First-principles data

La4Bi2Te in I4/mmm was studied in r2SCAN+rVV10, where its volume per atom equals 35 Å3/atom.

Within r2SCAN+U, Mo9O26 in P2/c is found to have a density ρ of 4.24 g/cm³ and a ΔE vs. competing phases of -1 meV atom⁻¹.

Rb2AgAs in Cmcm was studied in r2SCAN+rVV10, where its E_f equals -0.5 eV per atom.

Within r2SCAN+U, double perovskite NiMnIn2O6 is found to have a lowest optical phonon frequency at Γ of 83 cm-1.

Within HSE06, on the structure from r2SCAN+U, of the electrons alone, at long wavelengths, Ruddlesden–Popper Na2Gd2Ti3O10 is found to have a refractive index anisotropy (Δn) of 0.113 and a refractive index (RI) of 2.068.

Within strained cells' stresses (r2SCAN), K2CuTaSe4 in Fddd is found to have a longitudinal modulus M passed to AMSET of 32 GPa.

Within r²SCAN, V5Ga2C3 in R-3m is found to have a r2SCAN resistivity of a square wire of width 8 nm at 300 K, including any spin-orbit correction of 25.5 μΩ cm, a τ_Drude (300 K, r2SCAN, SOC-corrected where applicable) of 17.2 fs, a phonon contribution to the resistivity at 77 K from Ziman's formula with the r2SCAN functional and any spin-orbit coupling (SOC) correction of 1.48 μΩ cm, a plasma frequency ω_p (r²SCAN, with any spin-orbit correction) of 3.53 eV, a temperature coefficient of the phonon-limited resistivity at 300 K (r2SCAN, with any spin-orbit correction) of 0.480 % per K and a ρ_max/ρ_min over directions (r2SCAN, SOC-corrected where applicable) of 6.34.

Within r2SCAN+U, Zn2NiSeO6 in R3 is found to have a volume per atom of 10 Å3/atom.